DFT results

rutile GeO2, N at the O position adjacent to interstitial H, charge 0, Cs symmetry, local vibrational mode: the 2nd highest of 3, a bend or wag of H across its bond to N by r²SCAN -> H→D isotope shift of the defect's harmonic vibrational frequency -360.3 1/cm, harmonic H/D frequency ratio with the defect's H replaced by D 1.363, harmonic wavenumber shift Δν for ¹⁵N-for-¹⁴N substitution at the defect's nitrogen atom -1.4 1/cm
gallium arsenide GaAs, C at the As position adjacent to Si at the Ga position, charge 0, C3v symmetry, local vibrational mode: the 2nd highest of 4, 2-fold degenerate by r²SCAN -> change in harmonic wavenumber when the defect's silicon-28 atom is replaced by silicon-30 -0.6 1/cm, harmonic vibrational frequency shift on substituting ¹³C for the defect's ¹²C -18.6 1/cm
gallium nitride GaN, B at the Ga position adjacent to S at the N position, charge +1, Cs symmetry, local vibrational mode: the highest of 8 by r²SCAN -> ¹¹B→¹⁰B isotope shift of the harmonic frequency for the defect's B atom 23.8 1/cm
molybdenite (MoS2) (P6_3/mmc), N at the S position adjacent to W at the Mo position, 2H polytype, at the measured lattice, charge -1, Cs symmetry, local vibrational mode: the 2nd highest of 4 by r²SCAN -> harmonic wavenumber shift Δν for ¹⁵N-for-¹⁴N substitution at the defect's nitrogen atom -17.3 1/cm
indium phosphide InP, C at the P position adjacent to Si at the In position, charge 0, C3v symmetry, local vibrational mode: the 4th highest of 6 found about its light atoms by r²SCAN (remark: further local modes may be missing; may lie within the host's longitudinal optical band) -> harmonic vibrational frequency shift on substituting ¹³C for the defect's ¹²C -1.2 1/cm, change in harmonic wavenumber when the defect's silicon-28 atom is replaced by silicon-30 -4.0 1/cm
diamond (C), C vacancy adjacent to interstitial H, charge -2, Cs symmetry, local vibrational mode: the highest of 2, mainly a stretch of C-H by r²SCAN (remark: may depend on the cell's size and k-points; rough, as the stretch pulls hard on its neighbours) -> H→D isotope shift of the defect's harmonic vibrational frequency -730.2 1/cm, harmonic H/D frequency ratio with the defect's H replaced by D 1.356, isotopic shift Δω in the harmonic approximation (¹³C relative to ¹²C at a site 1.10 Å from the H of the defect) -8.3 1/cm
magnesium oxide MgO, F at the O position adjacent to interstitial H, charge 0, C3v symmetry, local vibrational mode: the highest of 2, 2-fold degenerate by r²SCAN -> H→D isotope shift of the defect's harmonic vibrational frequency -458.5 1/cm, harmonic H/D frequency ratio with the defect's H replaced by D 1.392
diamond-cubic Ge (Fd-3m), As on Ge's site next to S on Ge's site, at the measured lattice, charge +1, C3v symmetry, local vibrational mode: the only one, 2-fold degenerate by r²SCAN -> harmonic frequency shift Δω for ³⁴S relative to ³²S at the defect's sulfur site -5.8 1/cm
cubic Y2O3 (Ia-3), Al at the Y position adjacent to an O self-interstitial, charge +2, C1 symmetry, local vibrational mode: the 2nd highest of 3 by r²SCAN (remark: its lab check passed, but had no case like this) -> isotopic shift in harmonic frequency when the defect's ¹⁶O is replaced by ¹⁸O -9.4 1/cm
bixbyite In2O3 (Ia-3), N on O's site next to N on O's site, charge +2, C2 symmetry, local vibrational mode: the only one, mainly a stretch of N-N by r²SCAN (remark: its lab check passed, but had no case like this) -> harmonic isotopic shift on replacing both ¹⁴N atoms of the defect with ¹⁵N -46.0 1/cm
4H-SiC, Mg at the Si position adjacent to vanadium at the Si position, 4H polytype, charge -2, C1 symmetry, local vibrational mode: the highest of 4, mostly of atoms other than the defect's Mg, in a phonon gap by r²SCAN (remark: its lab check passed, but had no case like this) -> harmonic isotopic frequency shift on replacing ²⁴Mg with ²⁶Mg at the defect's Mg site -0.7 1/cm
zinc-blende SiGe (F-43m), C on Si's site next to interstitial H, an ordered alloy, charge 0, C3v symmetry, local vibrational mode: the highest of 4, mainly a stretch of C-H by r²SCAN -> H→D isotope shift of the defect's harmonic vibrational frequency -720.9 1/cm, harmonic H/D frequency ratio with the defect's H replaced by D 1.362, harmonic vibrational frequency shift on substituting ¹³C for the defect's ¹²C -7.9 1/cm